Calculated properties

## Mo(110)-(2×1) with 0.5 ML of O in threefold hollow sites, C atom (bonded to H, 2 C and Ru; one of 4 alike) of intact adsorbed tricarbonyl(1,3-cyclohexadiene)ruthenium, coverage = 0.89/nm2
PBEsol ΔSCF on r2SCAN+rVV10 geometries results
remark: not checked against measurements; at best metastable, as a reacted form is lower
core-level C 1s binding-energy shift (relative to C bonded to H, 2 C and Ru in gaseous Ru(chd)(CO)3, 1.41, 1.43 and 2.19 Å from its heavy neighbours, after adding the adsorbate-free surface's work function): -1.24 eV

## amorphous SiO₂ after drying, with 1.4 free OH/nm² and exposed, strained Si centers, C atom (in C7H5CoO2; bonded to O and Co, and to O of the surface) of reacted CoCp(CO)2 (inserted into a surface Si-O bond), coverage = 0.69/nm2
PBEsol ΔSCF on r2SCAN+rVV10 geometries results
remark: not checked against measurements; one small patch, and a learned potential made the glass; the surface is metastable, as it has a lower form; other products may be lower
core-level C 1s binding-energy shift (relative to C bonded to O and Co in gaseous CoCp(CO)2): 0.71 eV

## diamond cubic Si in Fd-3m, C on Si's site next to N on Si's site, charge -1, atom: C with 3 Si at 1.86 to 1.87 Å, part of the defect
HSE06 ΔSCF on r2SCAN geometries results
remark: such values missed their lab check; one k-point can split like atoms by about 0.3 eV
C 1s binding energy minus that of carbon substituting for silicon in charge state 0: -2.27 eV

## bare (0001) surface of α-Al₂O₃, C atom (in C2H5Zn; bonded to 3 H and C) of reacted ZnEt2 (split into C2H5Zn (on O) and C2H5 (on Al)), coverage = 0.73/nm2
HSE06 ΔSCF on r2SCAN+rVV10 geometries results
remark: not checked against measurements; other products may be lower
core-level C 1s binding-energy shift (relative to C bonded to 3 H and C in gaseous ZnEt2): 0.21 eV

## amorphous Si3N4 with 4.3 NH2 and 4.3 NH per nm², C atom (bonded to 2 H, C and Al; one of 3 alike) of intact adsorbed AlEt3, coverage 0.86 per nm²
PBEsol ΔSCF on r2SCAN+rVV10 geometries results
remark: not checked against measurements; one small patch, and a learned potential made the glass; the surface is metastable, as it has a lower form
C 1s binding energy shift relative to C bonded to 2 H, C and Al in gas-phase triethylaluminum: -2.48 eV

## Ru(0001), with a quarter layer of O in hcp hollows (2×2), C atom (bonded to O and Ru, and to 3 Ru of the surface; one of 3 alike) of intact adsorbed tricarbonyl(2,3-dimethylbutadiene)ruthenium, coverage 0.99 per nm²
PBEsol ΔSCF on r2SCAN+rVV10 geometries results
remark: not checked against measurements; at best metastable, as a reacted form is lower
shift in carbon 1s binding energy, after adding the work function of the surface without adsorbates, from that of carbon bonded to oxygen and ruthenium in Ru(dmbd)(CO)₃ vapor: -2.04 eV

## amorphous HfO2 with 6.7 OH per nm², C atom (bonded to 2 H, C and Ga; one of 3 alike) of intact adsorbed GaEt3, coverage 0.84 per nm²
HSE06 ΔSCF on r2SCAN+rVV10 geometries results
remark: not checked against measurements; one small patch, and a learned potential made the glass
core-level C 1s binding-energy shift (relative to C bonded to 2 H, C and Ga in gaseous GaEt3): -2.01 eV

## bare Ir(111), C atom (bonded to N and 2 C, and to Ir of the surface; one of 2 alike) of intact adsorbed benzotriazole, coverage 0.98 per nm²
RPBE ΔSCF on r2SCAN+rVV10 geometries results
remark: not checked against measurements
core-level C 1s binding-energy shift (relative to C bonded to N and 2 C in gaseous benzotriazole, 1.38, 1.40 and 1.41 Å from its heavy neighbours, after adding the adsorbate-free surface's work function): -0.40 eV